## Si2N2O [Cmc21], vacancy of O, net spin 1 μB at charge -1 and 0 μB at charge -2
HISS results
remark: this method missed its lab check
transition level above valence band (-1/-2): 6.99 eV
transition level below conduction band (-1/-2): 0.44 eV

## magnesium aluminum oxide spinel, hydrogen interstitial
DD-RSH-CAM results
remark: a lower state may be missing; the host's gap may be too wide; this method missed its lab check
transition level above valence band (+1/-1): 6.56 eV
transition level below conduction band (+1/-1): 2.68 eV